1. AgCu [P4/nmm], (100) surface, 8.5 Å film: vdW-DF3-opt2 vacuum work function 4.62 eV
2. orthorhombic Y2GeAs [Cmcm], (0 0 1) surface plane, 4.0 Å thick: DFT-r2SCAN mean NN distance 2.741 Å, extent of the slab's atomic coordinates along the surface normal 2.310 Å, minimum atomic pair distance r_min 2.615 Å